Calculated properties

r²SCAN predicts that an In atom (bonded to 6 O; 3.98 Å from the defect) at an O vacancy (charge +2; the missing O was bonded to 1 In, 2 Ga and 1 Zn; nearest metals In at 2.2 Å, Zn at 2.4 Å, Ga at 2.5 Å, Ga at 2.8 Å and In at 3.1 Å) in non-crystalline InGaZnO4 formed by cooling at 3 kelvin per picosecond (remark: not checked against measurements; a learned potential made the glass; without the cell's charged background, about 0.2 eV higher per unit of positive charge; with the core hole its sign may differ) has an In 1s XPS binding energy shift (initial-state approximation) referenced to the mean of all In sites in the defect-free film of -0.41 eV and an In 1s BE shift (initial state only, same atom, defective minus pristine) of 0.09 eV.